B19 MoRh in Pmma, (001) surface, 14.3 Å film; HSE06; density of states within about 0.2 eV of the Fermi level 0.674 states/eV per atom
MgScCu2Ga2 in P-3m1, Ag substituting for Cu, 1 in 12; r2SCAN+rVV10+SOC; density of states within about 0.4 eV of the Fermi level 0.399 states/eV per atom
LaNiBN in P4/nmm, (100) surface, 5.6 Å film; MACE-MPA-0 (machine-learned potential); surface energy 1.5 J/m²
La3W2N6 in I4/mmm, (101) surface, 11.7 Å film; PBEsol; work function 3.0 eV